At the r2SCAN+rVV10 level, Cu_Pd in free-standing monolayer penta-PdSe2 (remark: a lower bound, as the guest's own compounds aren't counted; not checked against measurements) shows an E^f(q = 0) at the Se-rich limit, Cu chemical potential set by bulk fcc Cu of 0.43 eV and an E^f(q = 0) at the Pd-rich limit, Cu chemical potential set by bulk fcc Cu of 0.94 eV.